Computed values

O adsorbed on clean RuAl(110), coverage 1.0 nm⁻², 1.00 nm² surface cell
functional: r2SCAN+rVV10
remark: r2SCAN+rVV10's magnetism here may be an artefact
mean Bader charge (added O bonded to 1 Al and 2 Ru): -1.22 e
mean O-Ru bond length (added O bonded to 1 Al and 2 Ru): 2.010 Å
mean O-Al bond length (added O bonded to 1 Al and 2 Ru): 1.791 Å

monoclinic HfO2(001) after amination to coverages of 3.8 nm⁻² bridging NH2 and 3.8 nm⁻² bridging OH, full inhibitor layer of butanethiol (bound by BuSH + NH2* → C4H9S* + NH3), grafting density 3.8 molecules/nm², 1.06 nm² simulation cell
functional: rev-vdW-DF2//r2SCAN+rVV10
remark: r2SCAN+rVV10 missed its lab check on layers' densities and losses; the slab has a lower form
average reaction energy per molecule: -0.35 eV
reaction energy for returning the most weakly bound molecule to the layer: -0.48 eV

α-gallium nitride, substitutional Bi on the Ga site (Bi_{Ga})
functional: r2SCAN with HSE06 band edges
zero-phonon line (ZPL) for hole capture at q = 0: 1.96 eV
lattice reorganization energy λ (h⁺ capture, initial q = 0): 0.52 eV
mean energy of the phonons coupled to hole capture by a centre of charge 0: 65 meV
lower bound on the Huang–Rhys factor S for hole capture in charge state 0: 7.9
classical hole capture barrier (q = 0): 1.02 eV
FWHM at 300 K of the luminescence from hole capture by a centre of charge 0: 0.47 eV

PtPb4 [P4/nbm], r2SCAN-optimized geometry
functional: DFT-r2SCAN
average Fermi velocity: 7.40 ×10⁵ m/s

CuAl2 (copper dialuminide) [I4/mcm], bound He–vacancy pair, with the vacancy on the Al site,, He coordinated by 9 Al and 4 Cu
functional: r2SCAN+rVV10 on rescaled r2SCAN geometries
remark: not checked against measurements
interstitial He–vacancy binding energy without zero-point correction (positive = attractive): 1.43 eV
energy released when the vacancy captures an interstitial He atom (positive if exothermic, with r²SCAN zero-point correction): 1.44 eV

gaseous AgCp, name: (cyclopentadienyl)silver
functional: binary-encounter-Bethe (BEB) theory on Hartree-Fock orbitals with an ωB97M-V threshold
remark: not checked against measurements; Hartree-Fock's electronic state may differ from DFT's
total electron-impact ionization cross section Q_ion(50 eV): 16.3 Å²
total electron-impact ionization cross section Q_ion(70 eV): 17.1 Å²
total electron-impact ionization cross section Q_ion(100 eV): 16.6 Å²
total electron-impact ionization cross section Q_ion(200 eV): 13.3 Å²
total electron-impact ionization cross section Q_ion(500 eV): 7.95 Å²
total electron-impact ionization cross section Q_ion(1000 eV): 4.86 Å²

CH2NCCH* on Al/Co-terminated CoAl(110)
functional: RPBE//rev-vdW-DF2
remark: the same calculation in rev-vdW-DF2 missed its lab check
ΔE_ads (negative for stable adsorption): -2.23 eV
formation energy taking CH4(g), NH3(g) and H2(g) as reference states: 5.24 eV

F-covered α-cristobalite SiO2(101) (4.9 F atoms/nm²), recoil ejection of F from the surface, outermost F coordinated to 1 Si of the surface, one run after a 8.315 eV kick straight out along the normal, lateral cell area 1.63 nm², 0 K
functional: r2SCAN molecular dynamics
change in potential energy ΔU at t = 6.14 fs: 2.03 eV
change in potential energy ΔU at t = 13.64 fs: 4.25 eV
change in potential energy ΔU at t = 23.45 fs: 5.83 eV
change in potential energy ΔU at t = 33.95 fs: 6.49 eV
change in potential energy ΔU at t = 49.29 fs: 7.01 eV
change in potential energy ΔU at t = 66.99 fs: 7.46 eV